DFT results

1. the aqueous reaction CH3C(O)OOH + GeHF2(SiH3) → CH3COOH + GeF2(OH)(SiH3), undissociated molecules at 1 mol/L in pure water, no explicit solvent: DLPNO-CCSD(T)/CBS//B3LYP-D4 plus ωB97M-V/SMD solvation (remark: checked against only a few measurements) reaction free energy at 25 °C -394.0 kJ mol⁻¹
2. reaction of H2O2 with Si(GeH3)4 in water to give H2O and Si(GeH3)3(OGeH3), undissociated molecules at 1 mol/L in pure water, no explicit solvent: LC-ωPBE-D3(BJ)/SMD//B3LYP-D4 (remark: checked against only a few measurements) reaction free energy at 25 °C -392.1 kJ mol⁻¹
3. aqueous reaction HF + H14Si9 (SMILES [SiH2]1[SiH]2[SiH2][SiH]3[SiH2][SiH]1[SiH2][SiH]3[SiH2]2) → H13FSi9 (SMILES F[Si]12[SiH2][SiH]3[SiH2][SiH]([SiH2][SiH]1[SiH2]3)[SiH2]2) + H2, undissociated molecules at 1 mol/L in pure water, no explicit solvent: DLPNO-CCSD(T)/CBS//B3LYP-D4 plus ωB97M-V/SMD solvation (remark: checked against only a few measurements; the continuum hydrates HF too weakly) reaction free energy at 25 °C -63.7 kJ mol⁻¹
4. aqueous reaction CH3COOH + In(OH)2(OIn(OH)2(H2O))(H2O) → In(OH)2(OC(O)(CH3))(H2O) + In(OH)3(H2O), undissociated molecules at 1 mol/L in pure water, no explicit solvent: r²SCAN-D4/SMD//B3LYP-D4 (remark: checked against only a few measurements) reaction free energy at 25 °C 11.6 kJ mol⁻¹
5. reaction of SiF2(OSiH3)2 with NH3 in water to give SiF2(NH2)(OSiH3) and SiH3(OH), undissociated molecules at 1 mol/L in pure water, no explicit solvent: r²SCAN-D4/SMD//B3LYP-D4 (remark: checked against only a few measurements) reaction free energy at 25 °C 42.3 kJ mol⁻¹
6. reaction of H2O with Si(OH)(OSiH3)(NHSiH3)2 in water to give SiH3(OH) and Si(OH)2(NHSiH3)2, undissociated molecules at 1 mol/L in pure water, no explicit solvent: LC-ωPBE-D3(BJ)/SMD//B3LYP-D4 (remark: checked against only a few measurements) reaction free energy at 25 °C 12.2 kJ mol⁻¹
7. reaction of H2O2 with Ge(GeH3)3(SiH2OH) in water to give H2O and Ge(GeH3)3(OSiH2OH), undissociated molecules at 1 mol/L in pure water, no explicit solvent: PBE0-D3(BJ)/SMD//B3LYP-D4 (remark: checked against only a few measurements) reaction free energy at 25 °C -417.8 kJ mol⁻¹
8. reaction of HF with SiF2(OH)(SiH3) in water to give SiF3(OH) and SiH4, undissociated molecules at 1 mol/L in pure water, no explicit solvent: ωB97M-V/SMD//B3LYP-D4 (remark: checked against only a few measurements; the continuum hydrates HF too weakly) reaction free energy at 25 °C -144.2 kJ mol⁻¹, reaction electronic energy -139.3 kJ mol⁻¹
9. conversion of HCl + Sn(OH)2(CH3)(OSn(OH)2(CH3)) to SnCl(OH)2(CH3) + Sn(OH)3(CH3) in water, undissociated molecules at 1 mol/L in pure water, no explicit solvent: ωB97M-V/C-PCM//B3LYP-D4 (remark: checked against only a few measurements) reaction free energy at 25 °C -67.1 kJ mol⁻¹
10. Ti(OH)3(NHTi(OH)3) + NH3 → 2 Ti(OH)3(NH2) in water, undissociated molecules at 1 mol/L in pure water, no explicit solvent: r²SCAN-D4/SMD//B3LYP-D4 (remark: checked against only a few measurements) reaction free energy at 25 °C -58.8 kJ mol⁻¹
11. reaction of H2O2 with SiH(OH)3 in water to give H2O and Si(OH)4, undissociated molecules at 1 mol/L in pure water, no explicit solvent: ωB97M-V/C-PCM//B3LYP-D4 (remark: checked against only a few measurements) reaction free energy at 25 °C -443.3 kJ mol⁻¹
12. reaction of H2O with GeH3(GeH3) in water to give GeH4 and GeH3(OH), undissociated molecules at 1 mol/L in pure water, no explicit solvent: LC-ωPBE-D3(BJ)/SMD//B3LYP-D4 (remark: checked against only a few measurements) reaction free energy at 25 °C 7.5 kJ mol⁻¹
13. reaction of CH3C(O)OOH with SiH(NH2)3 in water to give CH3COOH and Si(OH)(NH2)3, undissociated molecules at 1 mol/L in pure water, no explicit solvent: r²SCAN-D4/SMD//B3LYP-D4 (remark: checked against only a few measurements) reaction free energy at 25 °C -437.4 kJ mol⁻¹
14. the aqueous reaction H3PO4 + Si(OH)3(OP(O)(OH)2) → P(O)(OH)2(OP(O)(OH)2) + Si(OH)4, undissociated molecules at 1 mol/L in pure water, no explicit solvent: ωB97M-V/C-PCM//B3LYP-D4 (remark: checked against only a few measurements) reaction free energy at 25 °C 19.7 kJ mol⁻¹
15. aqueous reaction H3PO4 + Si(OSiH3)3(OP(O)(OH)2) → Si(OSiH3)2(OP(O)(OH)2)2 + SiH3(OH), undissociated molecules at 1 mol/L in pure water, no explicit solvent: ωB97M-V/SMD//B3LYP-D4 (remark: checked against only a few measurements) reaction free energy at 25 °C -2.9 kJ mol⁻¹, reaction electronic energy -11.9 kJ mol⁻¹
16. aqueous reaction Si(NH2)3(N(CH3)2) + H3PO4 → CH3(NHCH3) + Si(NH2)3(OP(O)(OH)2), undissociated molecules at 1 mol/L in pure water, no explicit solvent: ωB97M-V/C-PCM//B3LYP-D4 (remark: checked against only a few measurements) reaction free energy at 25 °C -82.5 kJ mol⁻¹
17. reaction of NH3 with Ge(OH)3(OSiH3) in water to give SiH3(OH) and Ge(OH)3(NH2), undissociated molecules at 1 mol/L in pure water, no explicit solvent: r²SCAN-D4/SMD//B3LYP-D4 (remark: checked against only a few measurements) reaction free energy at 25 °C 25.6 kJ mol⁻¹
18. the aqueous reaction H2O + Si(OH)2(CH2Cl)(OSiH3) → SiH3(OH) + Si(OH)3(CH2Cl), undissociated molecules at 1 mol/L in pure water, no explicit solvent: r²SCAN-D4/SMD//B3LYP-D4 (remark: checked against only a few measurements) reaction free energy at 25 °C 6.5 kJ mol⁻¹
19. aqueous reaction H2SO4 + Ga(OH)2(NHGa(OH)2(H2O))(H2O) → S(O)2(OH)(OGa(OH)2(H2O)) + Ga(OH)2(NH2)(H2O), undissociated molecules at 1 mol/L in pure water, no explicit solvent: r²SCAN-D4/SMD//B3LYP-D4 (remark: checked against only a few measurements) reaction free energy at 25 °C -62.7 kJ mol⁻¹
20. conversion of HCl + Sb(OH)2(OSb(OH)2) to SbCl(OH)2 + Sb(OH)3 in water, undissociated molecules at 1 mol/L in pure water, no explicit solvent: LC-ωPBE-D3(BJ)/SMD//B3LYP-D4 (remark: checked against only a few measurements) reaction free energy at 25 °C -44.3 kJ mol⁻¹
21. reaction of HF with Si(GeH3)2(OSiH3)2 in water to give SiF(GeH3)(OSiH3)2 and GeH4, undissociated molecules at 1 mol/L in pure water, no explicit solvent: DLPNO-CCSD(T)/CBS//B3LYP-D4 plus ωB97M-V/SMD solvation (remark: checked against only a few measurements; the continuum hydrates HF too weakly) reaction free energy at 25 °C -140.7 kJ mol⁻¹
22. reaction of H2O with SiH3Cl in water to give HCl and SiH3(OH), undissociated molecules at 1 mol/L in pure water, no explicit solvent: LC-ωPBE-D3(BJ)/SMD//B3LYP-D4 (remark: checked against only a few measurements) reaction free energy at 25 °C 7.2 kJ mol⁻¹
23. the aqueous reaction H2O + InCl2(PH2)(H2O) → PH3 + InCl2(OH)(H2O), undissociated molecules at 1 mol/L in pure water, no explicit solvent: ωB97M-V/SMD//B3LYP-D4 (remark: checked against only a few measurements) reaction free energy at 25 °C 31.1 kJ mol⁻¹, reaction electronic energy 47.7 kJ mol⁻¹
24. the aqueous reaction H2O2 + GeHF3 → H2O + GeF3(OH), undissociated molecules at 1 mol/L in pure water, no explicit solvent: ωB97M-V/SMD//B3LYP-D4 (remark: checked against only a few measurements) reaction free energy at 25 °C -348.7 kJ mol⁻¹, reaction electronic energy -365.2 kJ mol⁻¹